PBE0@PBE predicts that a neutral native sulfur interstitial (Sᵢ) in triclinic Cd₆ZnS₇ in P1, no. 1 (supercell size: 28 atoms) has a computed largest energy gap near the Fermi level of 2.503 eV and a computed E_gap (HOMO-LUMO) of 2.503 eV.